DFT results

## TaNbO5 (Pm), +1.2% biaxial strain in the (001) plane
DFT (PBEsol) results
lattice constant a: 3.884 Å
lattice constant b: 3.898 Å
unit cell dimension c: 6.744 Å
ρ: 6.006 g/cm3
mean NN distance: 1.938 Å
distance from tantalum to the closest atom in its first coordination shell: 1.927 Å